Relaxed structures from a DFT study of an O dangling bond (backed by one Si) near the interface of SiO2 on Si(111)

They can include metastable forms and reference structures, such as a clean host or a free molecule. Learned potentials proposed many of the starting structures, and made any amorphous part.

A periodic cell (H5O85Si182, charge -1), relaxed in r2SCAN:
272
Lattice="11.5491 0 0 0 13.3358 0 -0.2515 0.7446 30.4363" pbc="T T T"
Si 7.57 0.19 0.627
Si 9.513 3.62 0.568
Si 9.568 10.257 0.639
Si 11.412 0.284 0.667
Si 1.935 3.45 0.72
Si 0.009 6.883 0.678
Si 3.714 6.936 0.666
Si 1.833 10.275 0.691
Si 5.583 10.316 0.667
Si 3.753 0.385 0.752
Si 5.652 3.593 0.792
Si 7.596 6.842 0.826
Si 7.573 9.16 1.325
Si 7.618 2.451 1.384
Si 11.438 2.505 1.427
Si 11.473 9.124 1.444
Si 1.822 12.52 1.41
Si 9.514 12.47 1.445
Si 1.875 5.717 1.455
Si 5.623 5.819 1.534
Si 9.591 5.806 1.473
Si 3.727 9.143 1.495
Si 5.64 12.509 1.485
Si 3.799 2.495 1.73
Si 7.605 9.157 3.732
Si 7.628 2.467 3.774
Si 11.459 2.493 3.807
Si 1.86 5.775 3.825
Si 9.575 5.805 3.828
Si 3.759 9.147 3.843
Si 11.465 9.135 3.804
Si 1.832 12.499 3.788
Si 5.673 12.494 3.841
Si 9.532 12.48 3.804
Si 5.664 5.823 3.875
Si 3.779 2.486 4.022
Si 1.813 1.362 4.648
Si 9.541 1.366 4.599
Si 7.623 4.699 4.577
Si 11.479 4.696 4.637
Si 1.836 8.015 4.597
Si 9.524 8.044 4.583
Si 5.699 8.057 4.613
Si 3.743 11.381 4.616
Si 7.607 11.363 4.586
Si 11.462 11.369 4.581
Si 5.727 1.362 4.665
Si 3.765 4.72 4.71
Si 7.633 4.71 6.944
Si 11.467 11.373 6.944
Si 1.83 1.363 7.009
Si 5.723 1.363 7.012
Si 9.548 1.369 6.966
Si 3.777 4.718 7.04
Si 11.485 4.706 6.989
Si 1.851 8.031 6.955
Si 9.544 8.046 6.96
Si 5.709 8.057 6.974
Si 3.762 11.382 6.979
Si 7.627 11.367 6.953
Si 9.548 3.596 7.746
Si 1.832 10.255 7.741
Si 7.638 0.242 7.776
Si 11.454 0.244 7.78
Si 3.774 0.266 7.787
Si 1.847 3.592 7.791
Si 5.721 3.598 7.762
Si 3.78 6.947 7.775
Si 7.622 6.93 7.763
Si 11.476 6.937 7.758
Si 5.697 10.28 7.76
Si 9.551 10.267 7.761
Si 11.462 0.249 10.141
Si 1.861 3.602 10.142
Si 5.738 3.602 10.111
Si 9.561 3.606 10.099
Si -0.047 6.942 10.122
Si 3.79 6.942 10.127
Si 7.634 6.938 10.133
Si 1.834 10.254 10.098
Si 5.707 10.282 10.119
Si 9.565 10.276 10.132
Si 7.639 13.582 10.135
Si 3.783 0.272 10.159
Si -0.08 2.483 10.891
Si 3.808 2.522 10.907
Si 7.655 2.473 10.895
Si 1.876 5.824 10.933
Si 5.703 5.812 10.92
Si 9.576 5.833 10.884
Si 3.77 9.173 10.878
Si 7.635 9.175 10.906
Si 1.846 12.465 10.899
Si -0.078 9.151 10.952
Si 5.709 12.491 10.951
Si 9.542 12.486 10.977
Si -0.065 2.501 13.236
Si 7.68 2.478 13.248
Si 9.616 5.844 13.229
Si 3.757 9.169 13.218
Si 3.833 2.555 13.262
Si 1.895 5.829 13.302
Si 5.709 5.806 13.285
Si -0.08 9.136 13.332
Si 7.658 9.174 13.265
Si 1.847 12.454 13.253
Si 5.712 12.497 13.327
Si 9.532 12.504 13.359
Si 1.899 1.382 13.866
Si 7.699 4.714 13.944
Si 5.698 8.068 13.922
Si 5.736 1.419 14.05
Si 9.59 1.413 14.142
Si -0.035 4.707 14.051
Si 1.88 8.047 14.095
Si 9.525 8.024 14.131
Si -0.096 11.373 14.1
Si 3.773 11.361 14.07
Si 3.794 4.741 14.222
Si 7.61 11.364 14.176
Si 1.947 1.378 16.155
Si 5.691 8.071 16.23
Si 7.761 4.703 16.26
Si 5.749 1.442 16.403
Si 0.029 4.829 16.394
Si 3.737 11.344 16.435
Si 9.628 1.476 16.548
Si 9.586 7.913 16.512
Si 1.808 7.991 16.451
Si 11.409 11.37 16.468
Si 7.599 11.347 16.589
Si 3.823 4.753 16.692
Si 7.488 6.869 17.091
Si 0.072 13.646 17.073
Si 3.819 13.605 17.051
Si 1.821 3.499 17.167
Si 5.889 3.685 17.197
Si 1.768 10.222 17.167
Si 7.648 13.658 17.179
Si 9.701 3.771 17.299
Si 3.847 7.097 17.307
Si 9.517 10.132 17.279
Si 5.614 10.181 17.253
Si -0.03 6.921 17.446
H 3.767 13.657 18.53
O 6.884 6.598 18.635
O 0.499 0.491 18.67
O 1.513 3.029 18.749
O 7.458 0.508 18.813
O 6.354 3.944 18.784
O 1.603 10.181 18.806
O 9.842 4.063 18.941
O 4.146 7.511 18.913
O 5.398 9.86 18.883
O 9.53 9.898 18.927
Si 1.162 1.671 19.558
Si 6.68 5.312 19.617
Si 4.66 8.759 19.842
H 1.628 5.832 19.99
O 8.045 11.664 20.122
Si 8.05 13.269 20.183
O 2.495 1.091 20.268
Si 9.654 4.867 20.348
Si 1.76 9.568 20.282
O 8.086 5.27 20.416
Si 8.98 10.369 20.362
O 9.536 13.828 20.422
O 0.86 8.232 20.49
O 5.385 5.429 20.607
O 10.716 6.089 20.607
O 3.33 9.323 20.569
O 0.107 1.965 20.748
Si 0.706 6.637 20.795
O 5.657 8.454 21.11
O 8.1 9.262 21.14
O 1.296 10.703 21.332
O 10.211 10.721 21.321
O 7.167 13.755 21.412
Si 10.678 0.897 21.476
O 4.735 1.377 21.517
O 9.821 3.908 21.624
Si 3.139 1.454 21.69
O -0.044 12.919 21.882
Si -0.022 11.315 22.007
O 2.687 2.949 22.134
Si 6.78 9.157 22.066
Si 5.161 5.546 22.204
Si 5.991 0.861 22.376
O 1.193 6.476 22.369
O 3.848 6.436 22.615
O 6.295 10.613 22.596
O 6.59 6.127 22.667
O 10.116 1.656 22.802
O 2.637 13.772 22.855
Si 10.38 3.257 22.968
O 5.088 4.127 22.989
O 0.388 3.524 23.193
O 6.552 2.009 23.349
O 5.527 12.974 23.297
Si 2.417 6.283 23.411
Si 1.944 3.394 23.509
O 7.132 8.41 23.484
O -0.041 10.915 23.562
Si 6.002 11.556 23.868
O 2.451 4.805 24.05
Si 7.011 6.886 24.008
Si 5.934 3.293 24.079
O 9.688 3.897 24.269
Si 2.225 0.706 24.404
O 8.404 6.286 24.616
O 2.264 2.299 24.656
O 2.179 7.21 24.733
O 0.704 13.598 24.653
O 7.168 4.058 24.755
O 4.779 11.045 24.789
O 7.3 11.742 24.836
O 2.251 10.874 24.95
H 9.805 13.076 24.869
O 5.768 6.612 25.039
Si 0.66 10.618 24.971
Si 8.592 4.727 25.083
O 4.95 2.885 25.298
O 0.463 9.069 25.304
O 3.258 13.249 25.363
Si 3.504 11.659 25.572
Si 11.057 13.082 25.617
Si 1.386 7.923 25.951
O -0.021 11.587 26.074
Si 7.518 11.956 26.427
Si 5.706 6.244 26.619
O 8.965 4.651 26.655
O 7.523 13.521 26.823
O 10.892 0.688 26.909
Si 5.055 3.241 26.873
O 0.306 7.105 26.877
O 8.916 11.262 26.864
O 5.792 4.68 27.007
O 2.455 8.521 27.024
O 7 7.025 27.148
O 6.339 11.241 27.241
O 3.729 11.437 27.164
O 4.323 6.74 27.258
O 5.884 2.091 27.634
O 3.608 3.311 27.563
O 10.884 3.188 27.8
O 10.618 9.353 27.784
Si 7.265 1.326 27.937
O 1.522 1.791 27.889
O 8.451 2.392 27.859
Si 9.359 3.714 27.912
Si 3.704 8.056 27.939
O 4.846 9.195 27.945
Si -0.078 1.69 28.018
O 9.449 7.033 28.041
Si 10.894 7.757 28.019
Si 4.987 10.802 27.967
Si 9.296 10.254 28.067
O 8.053 9.221 28.247
Si 7.955 7.608 28.273
Si 2.66 2.632 28.668
O 9.175 4.45 29.346
O 9.453 11.109 29.428
O 7.227 14.039 29.426
O 11.054 1.091 29.46
O 0.002 7.559 29.479
O 3.291 7.722 29.459
O 5.045 11.299 29.493
O 3.483 1.567 29.584
O 1.966 3.812 29.559
H 1.608 10.979 29.634
H 5.244 4.337 29.745
O 7.278 7.19 29.662

A periodic cell (H5O85Si182, net moment 1 μB), relaxed in HSE06:
272
Lattice="11.5491 0 0 0 13.3358 0 -0.2515 0.7446 30.4363" pbc="T T T"
Si 9.516 3.615 0.573
Si 7.577 0.199 0.653
Si 11.424 0.285 0.692
Si 1.941 3.453 0.746
Si 0.009 6.886 0.688
Si 3.715 6.936 0.672
Si 1.834 10.281 0.719
Si 5.584 10.314 0.679
Si 9.571 10.256 0.662
Si 3.756 0.39 0.78
Si 5.658 3.594 0.825
Si 7.6 6.846 0.845
Si 7.575 9.163 1.345
Si 7.625 2.456 1.411
Si 11.441 2.507 1.444
Si 1.829 12.521 1.44
Si 1.876 5.721 1.465
Si 5.625 5.824 1.546
Si 9.595 5.802 1.481
Si 3.728 9.142 1.506
Si 11.476 9.124 1.465
Si 5.645 12.509 1.495
Si 9.521 12.472 1.46
Si 3.804 2.498 1.755
Si 7.607 9.158 3.747
Si 7.633 2.47 3.793
Si 11.46 2.495 3.82
Si 1.862 5.779 3.833
Si 9.578 5.804 3.835
Si 11.466 9.136 3.821
Si 1.835 12.5 3.81
Si 5.676 12.493 3.85
Si 9.535 12.482 3.817
Si 5.665 5.827 3.885
Si 3.761 9.147 3.853
Si 3.781 2.487 4.044
Si 9.544 1.367 4.611
Si 7.624 4.703 4.584
Si 11.482 4.698 4.643
Si 1.838 8.015 4.605
Si 9.526 8.042 4.59
Si 5.7 8.059 4.623
Si 3.747 11.379 4.625
Si 7.609 11.364 4.595
Si 11.463 11.369 4.593
Si 1.813 1.365 4.661
Si 5.731 1.361 4.673
Si 3.766 4.723 4.716
Si 7.634 4.712 6.947
Si 1.83 1.365 7.016
Si 5.724 1.363 7.016
Si 9.55 1.37 6.972
Si 3.777 4.72 7.044
Si 11.485 4.708 6.992
Si 1.852 8.031 6.96
Si 9.544 8.045 6.964
Si 5.709 8.058 6.981
Si 3.764 11.382 6.985
Si 7.627 11.367 6.96
Si 11.468 11.374 6.953
Si 9.548 3.599 7.744
Si 1.832 10.255 7.742
Si 7.64 0.243 7.776
Si 11.455 0.246 7.783
Si 3.775 0.267 7.787
Si 1.848 3.594 7.791
Si 5.722 3.599 7.759
Si 3.78 6.948 7.775
Si 7.623 6.931 7.764
Si 11.477 6.937 7.758
Si 5.698 10.279 7.765
Si 9.551 10.266 7.761
Si 7.638 0.247 10.13
Si 11.461 0.249 10.14
Si 1.86 3.602 10.139
Si 5.738 3.602 10.104
Si 9.559 3.607 10.094
Si -0.049 6.942 10.119
Si 3.791 6.942 10.123
Si 7.632 6.938 10.13
Si 1.834 10.254 10.096
Si 5.707 10.283 10.123
Si 9.564 10.277 10.129
Si 3.783 0.273 10.154
Si -0.082 2.485 10.88
Si 3.81 2.523 10.897
Si 7.654 2.473 10.886
Si 1.876 5.824 10.923
Si 5.702 5.811 10.912
Si 9.575 5.833 10.878
Si -0.079 9.151 10.943
Si 3.768 9.17 10.872
Si 7.637 9.172 10.899
Si 1.846 12.466 10.891
Si 5.708 12.494 10.944
Si 9.539 12.487 10.969
Si -0.068 2.488 13.221
Si 7.677 2.474 13.235
Si 3.834 2.555 13.248
Si 9.605 5.841 13.223
Si 3.764 9.174 13.21
Si 1.846 12.454 13.24
Si 1.903 5.825 13.29
Si 5.706 5.804 13.273
Si -0.084 9.145 13.321
Si 7.646 9.181 13.255
Si 5.71 12.502 13.314
Si 9.526 12.505 13.346
Si 1.901 1.382 13.848
Si 7.69 4.708 13.933
Si 5.697 8.061 13.917
Si 5.734 1.421 14.041
Si -0.034 4.703 14.01
Si 9.584 1.411 14.133
Si 1.877 8.046 14.063
Si 9.521 8.028 14.104
Si -0.1 11.38 14.084
Si 3.774 11.366 14.055
Si 3.797 4.737 14.212
Si 7.606 11.368 14.164
Si 1.951 1.363 16.133
Si 7.744 4.692 16.246
Si 5.689 8.075 16.224
Si 5.744 1.443 16.39
Si 0.024 4.71 16.356
Si 1.896 8.054 16.427
Si 3.747 11.356 16.414
Si 11.399 11.381 16.446
Si 9.618 1.46 16.535
Si 9.483 7.973 16.493
Si 7.58 11.354 16.569
Si 3.827 4.75 16.674
Si -0.045 6.927 17.045
Si 3.821 13.607 17.043
Si 7.451 6.838 17.1
Si 0.074 13.651 17.061
Si 1.857 3.466 17.17
Si 5.882 3.675 17.201
Si 1.771 10.274 17.158
Si 7.635 13.655 17.172
Si 9.666 3.747 17.288
Si 3.875 7.082 17.322
Si 5.606 10.181 17.251
Si 9.504 10.179 17.293
H 3.76 13.657 18.521
O 0.519 0.484 18.646
O 6.877 6.568 18.642
O 1.539 3.007 18.741
O 7.442 0.487 18.799
O 6.34 3.932 18.783
O 1.607 10.223 18.787
O 9.837 4.076 18.908
O 4.155 7.511 18.915
O 5.383 9.862 18.872
O 9.517 9.938 18.931
Si 1.178 1.649 19.553
Si 6.672 5.285 19.633
Si 4.654 8.769 19.845
H 1.59 5.849 19.898
O 8.021 11.672 20.154
Si 8.038 13.278 20.178
O 2.503 1.069 20.267
Si 9.663 4.884 20.315
Si 1.748 9.583 20.253
O 8.088 5.24 20.411
O 0.856 8.229 20.374
Si 8.958 10.379 20.378
O 9.536 13.818 20.37
O 10.711 6.14 20.469
O 3.311 9.327 20.546
O 5.386 5.4 20.627
O 0.106 1.943 20.72
Si 0.701 6.652 20.748
O 5.642 8.473 21.113
O 8.081 9.253 21.121
O 1.259 10.685 21.314
O 10.186 10.705 21.343
Si 10.659 0.89 21.443
O 7.181 13.817 21.398
O 4.733 1.363 21.52
O 9.919 3.974 21.6
Si 3.14 1.437 21.692
O -0.08 12.91 21.872
Si -0.043 11.309 22.012
O 2.681 2.933 22.119
Si 6.778 9.15 22.074
Si 5.151 5.533 22.226
O 1.191 6.487 22.305
Si 5.997 0.867 22.378
O 3.831 6.424 22.608
O 6.311 10.599 22.62
O 10.059 1.671 22.734
O 6.574 6.125 22.677
Si 10.38 3.254 22.946
O 2.634 13.761 22.855
O 5.075 4.127 23.024
O 0.385 3.44 23.216
O 5.563 12.959 23.276
O 6.53 2.01 23.365
Si 2.391 6.282 23.387
Si 1.947 3.369 23.501
O 7.148 8.392 23.474
O -0.026 10.916 23.562
Si 6.016 11.553 23.883
O 2.404 4.804 24.011
Si 7.016 6.876 24.017
Si 5.929 3.292 24.109
O 9.674 3.902 24.228
Si 2.24 0.702 24.408
O 2.309 2.295 24.646
O 8.409 6.275 24.615
O 2.126 7.2 24.702
O 0.717 13.614 24.666
O 7.173 4.054 24.763
O 4.782 11.05 24.788
O 7.303 11.744 24.859
H 9.819 13.118 24.893
Si 0.668 10.621 24.976
O 2.257 10.875 24.96
Si 8.599 4.718 25.082
O 5.783 6.618 25.056
O 4.96 2.891 25.336
O 0.463 9.076 25.307
O 3.271 13.244 25.359
Si 3.511 11.657 25.579
Si 11.076 13.096 25.635
Si 1.368 7.913 25.946
O -0.017 11.593 26.068
Si 7.512 11.949 26.453
O 8.997 4.63 26.644
Si 5.718 6.251 26.636
O 10.933 0.681 26.94
Si 5.07 3.253 26.907
O 0.288 7.11 26.879
O 8.912 11.268 26.893
O 7.501 13.51 26.857
O 5.809 4.69 27.025
O 2.453 8.484 27.011
O 7.003 7.036 27.168
O 6.334 11.22 27.25
O 3.734 11.444 27.169
O 4.332 6.737 27.268
O 3.63 3.329 27.606
O 5.899 2.105 27.665
O 8.468 2.38 27.841
O 10.898 3.18 27.818
O 10.612 9.354 27.794
O 1.544 1.811 27.912
Si 9.372 3.7 27.914
Si 3.696 8.044 27.944
O 4.819 9.196 27.948
Si 7.274 1.33 27.957
Si -0.051 1.692 28.044
Si 10.888 7.761 28.03
Si 4.981 10.797 27.978
O 9.446 7.034 28.057
Si 9.296 10.254 28.089
Si 7.958 7.614 28.293
O 8.057 9.223 28.268
Si 2.675 2.647 28.7
O 9.174 4.422 29.353
O 7.248 0.733 29.454
O 11.089 1.096 29.487
O -0.008 7.568 29.491
O 3.291 7.717 29.466
O 9.46 11.095 29.454
O 5.051 11.283 29.505
O 3.482 1.576 29.619
O 1.978 3.822 29.59
O 7.286 7.202 29.683
H 1.603 10.996 29.664
H 5.255 4.334 29.78
